DFT results

At the HSE06//r²SCAN+rVV10 level, initially bare rutile SnO2(110), after replacing 3.1 O per nm² by 2 F each (1.29 nm² cell) (remark: sensitive to the slab's thickness) shows an energy of the highest occupied electronic state in the slab's upper half, with the vacuum level at zero of -9.93 eV and a local LUMO energy in the slab's upper half (vacuum level as zero) of -6.63 eV.
At the r²SCAN+rVV10 level, diamond(111), with one H on each top C atom, after adsorbing 9.1 O per nm² (0.88 nm^2 surface supercell) (remark: this method missed its lab check on level shifts) shows an energy of the highest occupied electronic state in the slab's upper half, with the vacuum level at zero of -4.95 eV and a local LUMO energy in the slab's upper half (vacuum level as zero) of -0.51 eV.
According to r²SCAN+rVV10, β-Si$_{3}$N$_{4}$(10-10) (bare starting surface) after loss of 3.0 N/nm² and uptake of 3 Br per N lost (1.32 nm^2 surface supercell) (remark: a rebuilt layer, which a real surface needn't reach; this coverage is unstable against its neighbours, or a lower structure was missed) has an energy of the highest occupied electronic state in the slab's upper half, with the vacuum level at zero of -6.70 eV and a local LUMO energy in the slab's upper half (vacuum level as zero) of -2.42 eV.
According to r²SCAN+rVV10, initially bare Si$_{0.5}$Ge$_{0.5}$(100)-p(2×2) with buckled dimers after adsorption of 6.5 HF per nm² (1.23 nm^2 surface supercell) (remark: a rebuilt layer, which a real surface needn't reach; one random arrangement of the alloy; this method missed its lab check on level shifts) has an energy of the highest occupied electronic state in the slab's upper half, with the vacuum level at zero of -5.95 eV and a local LUMO energy in the slab's upper half (vacuum level as zero) of -4.34 eV.
At the r²SCAN+rVV10 level, HF-treated amorphous InGaZnO$_{4}$ (bare before treatment, 3.4 HF/nm² adsorbed) (1.16 nm^2 surface supercell) (remark: a rebuilt layer, which a real surface needn't reach; one patch of a glass that a learned potential made) shows an energy of the highest occupied electronic state in the slab's upper half, with the vacuum level at zero of -7.45 eV and a local LUMO energy in the slab's upper half (vacuum level as zero) of -5.16 eV.
At the HSE06//r²SCAN+rVV10 level, Ge(100) 2×1 with both atoms of every dimer bearing one H, and F in place of 4.7 H per nm² (1.28 nm^2 surface supercell) (remark: r2SCAN+rVV10 missed its lab check on level shifts) shows an energy of the highest occupied electronic state in the slab's upper half, with the vacuum level at zero of -6.92 eV and a local LUMO energy in the slab's upper half (vacuum level as zero) of -5.20 eV.
At the r²SCAN+rVV10 level, initially bare Si(111), with adatoms and rest atoms (2×2), after adsorbing 2.0 HBr per nm² (1.53 nm² cell) (remark: a rebuilt layer, which a real surface needn't reach; this method missed its lab check on level shifts) shows an energy of the highest occupied electronic state in the slab's upper half, with the vacuum level at zero of -5.41 eV and a local LUMO energy in the slab's upper half (vacuum level as zero) of -4.20 eV.
At the r²SCAN+rVV10 level, rearranged fluorinated m-HfO$_{2}$(-111) with surface F, after HF adsorption to a coverage of 4.6 nm⁻² (1.31 nm^2 surface supercell) (remark: a rebuilt layer, which a real surface needn't reach) shows an energy of the highest occupied electronic state in the slab's upper half, with the vacuum level at zero of -8.89 eV and a local LUMO energy in the slab's upper half (vacuum level as zero) of -3.39 eV.
At the HSE06//r²SCAN+rVV10 level, restructured a-SiO$_{2}$ terminated by free OH after adsorption of 1.4 HF molecules per nm² (1.45 nm^2 surface supercell) (remark: a rebuilt layer, which a real surface needn't reach; one patch of a glass that a learned potential made) shows an energy of the highest occupied electronic state in the slab's upper half, with the vacuum level at zero of -9.31 eV and a local LUMO energy in the slab's upper half (vacuum level as zero) of -1.78 eV.
According to r²SCAN+rVV10, hydroxylated m-ZrO$_{2}$(001) [7.5 bridging OH nm⁻², 1.9 OH nm⁻² → F] (1.07 nm^2 surface supercell) has an energy of the highest occupied electronic state in the slab's upper half, with the vacuum level at zero of -7.41 eV and a local LUMO energy in the slab's upper half (vacuum level as zero) of -3.00 eV.
According to r²SCAN+rVV10, reconstructed hydroxylated tetragonal SrTiO$_{3}$(001) with SrO termination, μ2-OH bridging two Sr plus lattice OH, after substitution of 5.0 OH/nm² by F (1.21 nm^2 surface supercell) has an energy of the highest occupied electronic state in the slab's upper half, with the vacuum level at zero of -6.25 eV and a local LUMO energy in the slab's upper half (vacuum level as zero) of -3.63 eV.
According to r²SCAN+rVV10, F adsorbed on clean AlN(10-10), coverage 6.5 nm⁻² (0.93 nm^2 surface supercell) (remark: a rebuilt layer, which a real surface needn't reach) has an energy of the highest occupied electronic state in the slab's upper half, with the vacuum level at zero of -7.26 eV and a local LUMO energy in the slab's upper half (vacuum level as zero) of -4.61 eV.
At the HSE06//r²SCAN+rVV10 level, N adsorbed on clean InP(110), coverage 1.4 nm⁻² (1.47 nm^2 surface supercell) (remark: a rebuilt layer, which a real surface needn't reach; r2SCAN+rVV10 missed its lab check on level shifts; this coverage is unstable against its neighbours, or a lower structure was missed) shows an energy of the highest occupied electronic state in the slab's upper half, with the vacuum level at zero of -5.94 eV and a local LUMO energy in the slab's upper half (vacuum level as zero) of -4.07 eV.
At the HSE06//r²SCAN+rVV10 level, 4H-SiC(000-1) with one H per top C atom, after an uptake of 2.0 H nm⁻² (0.98 nm^2 surface supercell) (remark: a rebuilt layer, which a real surface needn't reach; on the hexagonally stacked one of this polytype's two terraces; r2SCAN+rVV10 missed its lab check on level shifts) shows an energy of the highest occupied electronic state in the slab's upper half, with the vacuum level at zero of -4.70 eV and a local LUMO energy in the slab's upper half (vacuum level as zero) of -1.21 eV.
At the HSE06//r²SCAN+rVV10 level, hydroxylated α-Al2O3(1-102), with 4.1 terminal OH and 4.1 bridging OH per nm², after adsorbing 6.6 HCl per nm² (1.22 nm² cell) (remark: a rebuilt layer, which a real surface needn't reach; the starting surface has a lower form) shows an energy of the highest occupied electronic state in the slab's upper half, with the vacuum level at zero of -8.64 eV and a local LUMO energy in the slab's upper half (vacuum level as zero) of -2.09 eV.